HSE gives the thallium vanadium bromide TlVBr6 (F-43m, no. 216) a formation enthalpy of -0.80 eV per atom.